Computed values

PtSeTe (P3m1, trigonal), neutral point defect V_Te (site 4 of 4), 36 atoms per supercell; r2SCAN+rVV10; average outward relaxation of the first-neighbor shell around the defect 0.009 angstrom; maximum host-atom displacement 0.072 angstrom
CaAg2GeSi (I4mm, tetragonal), neutral point defect Ge_Si, 25 atoms per supercell; r2SCAN meta-GGA; average outward relaxation of the first-neighbor shell around the defect 0.059 angstrom; maximum host-atom displacement 0.061 angstrom
La4N2O3 (C2/m, monoclinic), neutral point defect V_O (6-fold site), 45 atoms per supercell; r2SCAN meta-GGA; average outward relaxation of the first-neighbor shell around the defect 0.088 angstrom; maximum host-atom displacement 0.117 angstrom
LaRhAsO (P4/nmm, tetragonal), neutral point defect V_La, 32 atoms per supercell; r2SCAN meta-GGA; average outward relaxation of the first-neighbor shell around the defect 0.246 angstrom; maximum host-atom displacement 0.248 angstrom